Calculated properties

[GGA-PBEsol] Mo [Im-3m], -0.8% biaxial strain in the (111) plane: resistivity from phonons at 300 K (in the basal plane) = 5.098 μΩ cm, resistivity from phonons at 300 K (along c) = 5.110 μΩ cm, electron-phonon coupling constant λ = 0.423, electrons' mean free path at 300 K = 12.99 nm [experimental value: unstrained Mo (Im-3m): resistivity = 5.17 μΩ cm (273 K), resistivity = 5.03 μΩ cm (273 K, ideal part, residual resistivity excluded); unstrained Mo (bcc, Im-3m): electron–phonon coupling constant = 0.41 (by McMillan's formula, from McMillan equation with mu* = 0.13)]